Ga-Zn-O in the amorphous phase (Ga:Zn at. ratio 1:1), Zn atom (with a share of the trapped electrons; neighbours O at 1.95, 2.09 and 2.14 Å; H at 2.18 Å; nearest metal Ga at 2.47 Å; 2.08 Å from the defect) at an O vacancy holding one H (charge -1; as H on metal; the missing O was bonded to 2 Ga and 1 Zn; nearest metals Ga at 1.9 Å, Zn at 2.1 Å, Ga at 2.6 Å, Zn at 3.0 Å and Zn at 3.1 Å) / r2SCAN ΔSCF (remark: not checked against measurements; a learned potential made the glass; metals trap two of the electrons; without the cell's charged background, about 0.2 eV higher per unit of positive charge) / core-level Zn 2p binding-energy shift (relative to its element's mean in the defect-free film): -0.02 eV
In-Zn-O in the amorphous phase (In:Zn at. ratio 1:5), Zn atom (neighbours O at 1.97, 1.98 and 2.01 Å; H at 1.64 Å; nearest metal Zn at 2.93 Å; 1.64 Å from the defect) at an O vacancy holding one H (charge -1; as H on metal; the missing O was bonded to 2 In and 2 Zn; nearest metals Zn at 1.8 Å, Zn at 2.0 Å, In at 2.3 Å, In at 2.7 Å and Zn at 3.4 Å) / r2SCAN ΔSCF (remark: not checked against measurements; a learned potential made the glass; it may ionize in a larger cell; metals trap two of the electrons, and in HSE06 such forms are almost never as stable as charge +1; without the cell's charged background, about 0.2 eV higher per unit of positive charge) / core-level Zn 2p binding-energy shift (relative to its element's mean in the defect-free film): 0.07 eV
a-In–Ga–Zn–O with cation ratio In:Ga:Zn = 5:1:3, metal atom (of those within 4 Å) whose 1s level changes most at interstitial H (charge +1) / r2SCAN ΔSCF (remark: not checked against measurements; a learned potential made the glass; without the cell's charged background, about 0.2 eV higher per unit of positive charge; some sites aren't minima in HSE06; some sites include a lasting rearrangement of the glass) / core-level Zn 2p binding-energy shift (relative to its element's mean in the defect-free film, lowest of 8 sites where that is Zn): -0.19 eV / core-level Zn 2p binding-energy shift (relative to its element's mean in the defect-free film, highest of 8 sites where that is Zn): 0.29 eV
a-In–Ga–Zn–O with cation ratio In:Ga:Zn = 2:1:3, Zn atom (neighbours O at 1.90, 1.98, 1.99 and 2.04 Å; nearest metal Zn at 2.82 Å; 2.39 Å from the defect) at an O vacancy (charge +2; the missing O was bonded to 2 In and 1 Zn; nearest metals Zn at 2.4 Å, Zn at 2.6 Å, In at 2.7 Å, In at 3.0 Å and In at 3.1 Å) / LAK ΔSCF on r2SCAN geometries (remark: not checked against measurements; a learned potential made the glass; without the cell's charged background, about 0.2 eV higher per unit of positive charge) / core-level Zn 2p binding-energy shift (relative to its element's mean in the defect-free film): 0.69 eV
a-In–Ga–Zn–O with cation ratio In:Ga:Zn = 1:3:6, Zn atom (with a share of the trapped electrons; neighbours O at 2.00, 2.04 and 2.09 Å; nearest metal Ga at 2.37 Å; 5.36 Å from the defect) at an O vacancy holding one H (charge -1; as H on metal; the missing O was bonded to 2 Ga and 2 Zn; nearest metals Zn at 1.8 Å, Zn at 2.2 Å, Ga at 2.7 Å, Ga at 3.1 Å and Ga at 3.4 Å) / LAK ΔSCF on r2SCAN geometries (remark: not checked against measurements; a learned potential made the glass; it may ionize in a larger cell; metals trap two of the electrons, and in HSE06 such forms are almost never as stable as charge +1; without the cell's charged background, about 0.2 eV higher per unit of positive charge) / core-level Zn 2p binding-energy shift (relative to its element's mean in the defect-free film): -0.13 eV
Ga-Zn-O in the amorphous phase (Ga:Zn at. ratio 1:5), Zn atom (neighbours O at 1.91, 1.99 and 2.05 Å; H at 1.69 Å; nearest metal Ga at 2.89 Å; 1.69 Å from the defect) at an O vacancy holding one H (charge -1; as H on metal; the missing O was bonded to 1 Ga and 3 Zn; nearest metals Ga at 1.6 Å, Zn at 1.7 Å, Zn at 2.1 Å, Zn at 2.2 Å and Zn at 3.0 Å) / r2SCAN ΔSCF (remark: not checked against measurements; a learned potential made the glass; it may ionize in a larger cell; metals trap two of the electrons, and in HSE06 such forms are almost never as stable as charge +1; without the cell's charged background, about 0.2 eV higher per unit of positive charge) / core-level Zn 2p binding-energy shift (relative to its element's mean in the defect-free film): 0.25 eV
zinc-blende gallium(III) phosphide (F4̄3m, #216), P vacancy next to substitutional Zn on the Ga site, charge 0, atom: Zn with 3 P at 2.29 Å, part of the defect / HSE06 ΔSCF on r2SCAN geometries (remark: such values missed their lab check, which had only other elements; one k-point can split like atoms by about 0.3 eV) / core-level Zn 2p binding-energy shift (relative to Zn on Ga's site at charge -1): 0.91 eV
In-Zn-O in the amorphous phase (In:Zn at. ratio 1:1), metal with a share of the trapped electrons at an O vacancy (charge 0) / r2SCAN ΔSCF (remark: not checked against measurements; a learned potential made the glass; some sites may ionize in a larger cell; some sites include a lasting rearrangement of the glass) / core-level Zn 2p binding-energy shift (relative to its element's mean in the defect-free film, mean over 10 sites where that is Zn): 0.20 eV / core-level Zn 2p binding-energy shift (relative to its element's mean in the defect-free film, lowest of 10 sites where that is Zn): -0.09 eV / core-level Zn 2p binding-energy shift (relative to its element's mean in the defect-free film, highest of 10 sites where that is Zn): 0.46 eV / scatter (1σ) of the core-level Zn 2p binding-energy shift (over 10 sites where that is Zn): 0.19 eV
a-In–Ga–Zn–O with cation ratio In:Ga:Zn = 3:1:1, nearest metal to an H on metal at an O vacancy holding two H (charge 0) / HSE06 ΔSCF on r2SCAN geometries (remark: not checked against measurements; a learned potential made the glass; some sites aren't minima in HSE06; some sites include a lasting rearrangement of the glass) / core-level Zn 2p binding-energy shift (relative to its element's mean in the defect-free film, mean over 7 sites where that is Zn): 0.09 eV / core-level Zn 2p binding-energy shift (relative to its element's mean in the defect-free film, lowest of 7 sites where that is Zn): -0.21 eV / core-level Zn 2p binding-energy shift (relative to its element's mean in the defect-free film, highest of 7 sites where that is Zn): 0.51 eV / scatter (1σ) of the core-level Zn 2p binding-energy shift (over 7 sites where that is Zn): 0.24 eV
a-Al₂O₃/a-InGaZn₄O₇ stack, Zn atom (bonded to 3 O at 1.89 to 1.96 Å; 2.5 Å from the defect's centre; 3.1 Å into the amorphous InGaZn4O7 from the interface) at an O vacancy (charge +2; 2.2 Å into the amorphous InGaZn4O7 from the interface) in a stack / HSE06 ΔSCF (remark: atoms' shifts narrowly missed their lab check; one small model of the interface) / core-level Zn 2p binding-energy shift (relative to the mean line inside the amorphous InGaZn4O7 without the defect): 1.89 eV
amorphous SiO2 on amorphous InGaZnO4, Zn atom (bonded to 4 O at 1.88 to 2.08 Å; 2.0 Å from the defect's centre; 1.1 Å into the amorphous InGaZnO4 from the interface) at an O vacancy (charge +2; 2.2 Å into the amorphous InGaZnO4 from the interface) in a stack / r2SCAN ΔSCF on HSE06 geometries (remark: atoms' shifts narrowly missed their lab check; one small model of the interface; includes a wider rearrangement of the stack; an unsure alignment; the defect has rebonded away from its first site) / core-level Zn 2p binding-energy shift (relative to the same atom without the defect): 0.12 eV
Ga-Zn-O in the amorphous phase (Ga:Zn at. ratio 1:2), Zn atom (with a share of the trapped electrons; neighbours O at 2.02, 2.07 and 2.17 Å; nearest metal Zn at 2.40 Å; 3.74 Å from the defect) at interstitial H (charge -1; as a hydroxyl; nearest metals Ga at 2.4 Å, Ga at 2.5 Å, Zn at 2.8 Å, Ga at 2.8 Å and Zn at 3.3 Å) / r2SCAN ΔSCF (remark: not checked against measurements; a learned potential made the glass; it may ionize in a larger cell; metals trap two of the electrons, and in HSE06 such forms are almost never as stable as charge +1; includes a lasting rearrangement of the glass; without the cell's charged background, about 0.2 eV higher per unit of positive charge) / core-level Zn 2p binding-energy shift (relative to its element's mean in the defect-free film): -0.51 eV
amorphous Al2O3 on amorphous InGaZnO4, Zn atom (bonded to 4 O at 1.94 to 2.04 Å; 3.0 Å from the defect's centre; 6.7 Å into the amorphous InGaZnO4 from the other interface) at an O vacancy with added 2 H (charge +4; 6.3 Å into the amorphous InGaZnO4 from the interface) in a stack / r2SCAN ΔSCF on HSE06 geometries (remark: atoms' shifts narrowly missed their lab check; one small model of the interface; includes a wider rearrangement of the stack; an unsure alignment; the passivant doesn't stay bonded at the defect) / core-level Zn 2p binding-energy shift (relative to the mean line inside the amorphous InGaZnO4 without the defect): 1.14 eV
a-In–Ga–Zn–O with cation ratio In:Ga:Zn = 1:4:1, metal with a share of the trapped electrons at interstitial H (charge -1; with two electrons trapped on metals) / r2SCAN ΔSCF (remark: not checked against measurements; a learned potential made the glass; without the cell's charged background, about 0.2 eV higher per unit of positive charge; some sites may ionize in a larger cell; some sites include a lasting rearrangement of the glass; most sites are probably less stable than at charge +1) / core-level Zn 2p binding-energy shift (relative to its element's mean in the defect-free film, mean over 6 sites where that is Zn): -0.25 eV / core-level Zn 2p binding-energy shift (relative to its element's mean in the defect-free film, lowest of 6 sites where that is Zn): -0.46 eV / core-level Zn 2p binding-energy shift (relative to its element's mean in the defect-free film, highest of 6 sites where that is Zn): 0.08 eV
In-Zn-O in the amorphous phase (In:Zn at. ratio 1:3), Zn atom (with a share of the trapped electrons; neighbours O at 1.92, 1.99 and 2.13 Å; nearest metal Zn at 2.39 Å; 1.83 Å from the defect) at an O vacancy with one H 3.9 Å away (charge -1; as H on metal; the missing O was bonded to 1 In and 3 Zn; the metals nearest to the vacant site are Zn at 1.5 Å, Zn at 1.7 Å, Zn at 1.8 Å, Zn at 2.6 Å and Zn at 2.9 Å) / r2SCAN ΔSCF (remark: not checked against measurements; a learned potential made the glass; metals trap two of the electrons, and in HSE06 such forms are almost never as stable as charge +1; without the cell's charged background, about 0.2 eV higher per unit of positive charge) / core-level Zn 2p binding-energy shift (relative to its element's mean in the defect-free film): 0.30 eV
zinc-blende GaAs (F-43m), Sn on Ga's site next to Zn on Ga's site, charge 0, atom: Zn with 4 As at 2.43 to 2.45 Å, part of the defect / PBEsol ΔSCF on r2SCAN geometries (remark: such values missed their lab check, which had only other elements; one k-point can split like atoms by about 0.3 eV) / core-level Zn 2p binding-energy shift (relative to Zn on Ga's site at charge -1): 0.27 eV
amorphous In-Ga-Zn oxide (In:Ga:Zn = 5:1:6), Zn atom (neighbours O at 1.90, 1.95, 1.99 and 2.09 Å; nearest metal Zn at 2.89 Å; 2.65 Å from the defect) at interstitial H (charge +1; as a hydroxyl; nearest metals Zn at 2.5 Å, Zn at 2.5 Å, Zn at 2.5 Å, Zn at 2.6 Å and Zn at 2.8 Å) / LAK ΔSCF on r2SCAN geometries (remark: not checked against measurements; a learned potential made the glass; includes a lasting rearrangement of the glass; without the cell's charged background, about 0.2 eV higher per unit of positive charge) / core-level Zn 2p binding-energy shift (relative to its element's mean in the defect-free film): 0.00 eV
a-In–Ga–Zn–O with cation ratio In:Ga:Zn = 3:2:1, Zn atom (neighbours O at 1.94, 1.94, 1.99 and 2.12 Å; nearest metal Ga at 3.03 Å), defect-free, quenched sample 3 / LAK ΔSCF on r2SCAN geometries (remark: not checked against measurements; a learned potential made the glass) / core-level Zn 2p binding-energy shift (relative to its element's mean in the defect-free film): 0.21 eV
a-In–Ga–Zn–O with cation ratio In:Ga:Zn = 2:3:1, Zn atom (with a share of the trapped electrons; neighbours O at 2.00, 2.01 and 2.13 Å; nearest metal Ga at 2.45 Å; 1.63 Å from the defect) at an O vacancy (charge 0; the missing O was bonded to 2 In, 1 Ga and 1 Zn; nearest metals Zn at 1.6 Å, Ga at 1.7 Å, In at 2.4 Å, In at 2.6 Å and In at 3.5 Å) / LAK ΔSCF on r2SCAN geometries (remark: not checked against measurements; a learned potential made the glass) / core-level Zn 2p binding-energy shift (relative to its element's mean in the defect-free film): 0.12 eV
wurtzite GaN (P63mc), Al on Ga's site next to Zn on Ga's site, charge -1, atom: Zn with 4 N at 2.02 to 2.03 Å, part of the defect / r2SCAN ΔSCF (remark: such values missed their lab check, which had only other elements) / core-level Zn 2p binding-energy shift (relative to Zn on Ga's site at charge -1): 0.04 eV / initial-state part of the Zn 2p shift (relative to Zn on Ga's site at charge -1): 0.03 eV / final-state (screening) part of the Zn 2p shift (relative to Zn on Ga's site at charge -1): 0.01 eV
amorphous In-Zn oxide (In:Zn = 1:2), Zn atom (neighbours O at 1.95, 1.99 and 2.07 Å; H at 1.62 Å; nearest metal Zn at 2.95 Å; 1.62 Å from the defect) at an O vacancy holding two H (charge 0; as two H on metals; the missing O was bonded to 2 In and 2 Zn; nearest metals Zn at 1.9 Å, In at 2.4 Å, Zn at 2.6 Å, In at 2.8 Å and Zn at 3.0 Å) / HSE06 ΔSCF on r2SCAN geometries (remark: not checked against measurements; a learned potential made the glass) / core-level Zn 2p binding-energy shift (relative to its element's mean in the defect-free film): 0.16 eV
Ga-Zn-O in the amorphous phase (Ga:Zn at. ratio 5:1), metal atom (of those within 4 Å) whose 1s level changes most at interstitial H (charge +1) / LAK ΔSCF on r2SCAN geometries (remark: not checked against measurements; a learned potential made the glass; without the cell's charged background, about 0.2 eV higher per unit of positive charge; some sites include a lasting rearrangement of the glass) / core-level Zn 2p binding-energy shift (relative to its element's mean in the defect-free film, lowest of 11 sites where that is Zn): -0.57 eV / core-level Zn 2p binding-energy shift (relative to its element's mean in the defect-free film, highest of 11 sites where that is Zn): 0.99 eV / core-level Zn 2p binding-energy shift (relative to its element's mean in the defect-free film, mean over the 3 sites where it's bonded to 3 O): 0.77 eV / core-level Zn 2p binding-energy shift (relative to its element's mean in the defect-free film, mean over the 5 sites where it's bonded to 4 O): 0.13 eV / core-level Zn 2p binding-energy shift (relative to its element's mean in the defect-free film, mean over the 3 sites where it's bonded to 5 O): -0.15 eV
amorphous InGaZnO4 of low density (5.53 g/cm³), metal with a share of the trapped electrons at an O vacancy holding one H (charge -1; with two electrons trapped on metals) / r2SCAN ΔSCF (remark: not checked against measurements; a learned potential made the glass; without the cell's charged background, about 0.2 eV higher per unit of positive charge; some sites may ionize in a larger cell; some sites aren't minima in HSE06; some sites include a lasting rearrangement of the glass; most sites are probably less stable than at charge +1) / core-level Zn 2p binding-energy shift (relative to its element's mean in the defect-free film, mean over 12 sites where that is Zn): 0.04 eV / core-level Zn 2p binding-energy shift (relative to its element's mean in the defect-free film, lowest of 12 sites where that is Zn): -0.65 eV / core-level Zn 2p binding-energy shift (relative to its element's mean in the defect-free film, highest of 12 sites where that is Zn): 0.66 eV
monoclinic gallium(III) oxide, substitutional Zn on the Ga site next to substitutional F on the O site, charge 0, on the O site with 3 Ga at 1.84 to 1.94 Å and the Ga site with 4 O at 1.84 to 1.87 Å, atom: Zn with 3 O at 1.87 to 1.90 Å and 1 F at 2.09 Å, part of the defect / PBEsol ΔSCF on r2SCAN geometries (remark: such values missed their lab check, which had only other elements) / core-level Zn 2p binding-energy shift (relative to Zn on Ga's site at charge -1): 0.98 eV
a-In–Ga–Zn–O with cation ratio In:Ga:Zn = 3:1:2, Zn atom (neighbours O at 1.95, 2.02 and 2.03 Å; H at 1.75 Å; nearest metal In at 2.93 Å; 1.74 Å from the defect) at an O vacancy holding one H (charge -1; as H on metal; the missing O was bonded to 1 In and 3 Zn; nearest metals Zn at 1.7 Å, Zn at 1.9 Å, In at 2.0 Å, Zn at 2.1 Å and Zn at 3.3 Å) / HSE06 ΔSCF on r2SCAN geometries (remark: not checked against measurements; a learned potential made the glass; it may ionize in a larger cell; metals trap two of the electrons, and in HSE06 such forms are almost never as stable as charge +1; without the cell's charged background, about 0.2 eV higher per unit of positive charge) / core-level Zn 2p binding-energy shift (relative to its element's mean in the defect-free film): 0.07 eV
bixbyite In2O3 (Ia-3), Ti on In's site next to Zn on In's site, charge 0, on the In site with 6 O at 2.18 Å and the In site with 6 O at 2.13 to 2.23 Å, atom: Zn with 5 O at 2.01 to 2.50 Å, part of the defect / PBEsol ΔSCF on r2SCAN geometries (remark: such values missed their lab check, which had only other elements) / core-level Zn 2p binding-energy shift (relative to Zn on In's site at charge -1): 0.66 eV
amorphous In-Ga-Zn oxide (In:Ga:Zn = 1:1:2), Zn atom (neighbours O at 1.94, 1.99 and 2.03 Å; H at 1.67 Å; nearest metal Zn at 2.69 Å; 1.67 Å from the defect) at an O vacancy with one H 2.1 Å away (charge -1; as H on metal; the missing O was bonded to 1 Ga and 3 Zn; the metals nearest to the vacant site are Ga at 1.5 Å, Zn at 1.7 Å, Zn at 1.8 Å, Zn at 2.0 Å and Zn at 3.3 Å) / LAK ΔSCF on r2SCAN geometries (remark: not checked against measurements; a learned potential made the glass; it may ionize in a larger cell; metals trap two of the electrons, and in HSE06 such forms are almost never as stable as charge +1; without the cell's charged background, about 0.2 eV higher per unit of positive charge) / core-level Zn 2p binding-energy shift (relative to its element's mean in the defect-free film): -0.24 eV
amorphous Al2O3 on amorphous InGa3Zn2O8, Zn atom (bonded to 4 O at 1.89 to 2.10 Å; 1.3 Å from the defect's centre; 2.1 Å into the amorphous InGa3Zn2O8 from the interface) at a Ga vacancy with added H (charge -2; 1.6 Å into the amorphous InGa3Zn2O8 from the interface) in a stack / r2SCAN ΔSCF on HSE06 geometries (remark: atoms' shifts narrowly missed their lab check; one small model of the interface; includes a wider rearrangement of the stack; atoms move off their sites) / core-level Zn 2p binding-energy shift (relative to the mean line inside the amorphous InGa3Zn2O8 without the defect): -0.84 eV
a-In–Ga–Zn–O with cation ratio In:Ga:Zn = 1:2:1, Zn atom (neighbours O at 1.98, 2.01, 2.10 and 2.38 Å; H at 1.78 Å; nearest metal Ga at 3.11 Å; 1.78 Å from the defect) at an O vacancy with one H 2.3 Å away (charge -1; as H on metal; the missing O was bonded to 1 In, 2 Ga and 1 Zn; the metals nearest to the vacant site are Ga at 1.6 Å, In at 1.7 Å, Ga at 2.5 Å, Zn at 2.6 Å and In at 3.7 Å) / r2SCAN ΔSCF (remark: not checked against measurements; a learned potential made the glass; metals trap two of the electrons, and in HSE06 such forms are almost never as stable as charge +1; without the cell's charged background, about 0.2 eV higher per unit of positive charge) / core-level Zn 2p binding-energy shift (relative to its element's mean in the defect-free film): 0.20 eV
a-In–Ga–Zn–O with cation ratio In:Ga:Zn = 1:1:4, Zn atom (with a share of the trapped electrons; neighbours O at 2.04, 2.05 and 2.11 Å; nearest metal Zn at 2.58 Å; 1.67 Å from the defect) at an O vacancy (charge 0; the missing O was bonded to 3 Zn; nearest metals Zn at 1.6 Å, Zn at 1.7 Å, Zn at 2.1 Å, Zn at 3.0 Å and Zn at 3.0 Å) / LAK ΔSCF on r2SCAN geometries (remark: not checked against measurements; a learned potential made the glass) / core-level Zn 2p binding-energy shift (relative to its element's mean in the defect-free film): -0.23 eV
CuAu-I ordered InGaAs2 (P-4m2), Si on Ga's site next to Zn on Ga's site, In and Ga in alternate (001) planes (the real alloy is mostly random), charge 0, atom: Zn with 4 As at 2.46 to 2.53 Å, part of the defect / r2SCAN ΔSCF (remark: such values missed their lab check, which had only other elements; one k-point can split like atoms by about 0.3 eV) / core-level Zn 2p binding-energy shift (relative to Zn on Ga's site at charge -1): 0.28 eV / initial-state part of the Zn 2p shift (relative to Zn on Ga's site at charge -1): 0.26 eV / final-state (screening) part of the Zn 2p shift (relative to Zn on Ga's site at charge -1): 0.02 eV